compound	symmetry	system	method	remark	E_sol (no ZPE) [eV]	heat of solution with the ZPE correction calculated in r2SCAN [eV]
cubic RuAl	Pm-3m, #221	F at a vacancy trap on the Al sublattice, F next to 2 Al and 2 Ru, one Ru atom moved from its own site to a site of Al, including the vacancy's formation, F taken from HF with release of H2, removed Al referred to the pure element	RPBE on rescaled r²SCAN geometries	not checked against measurements	4.60	4.53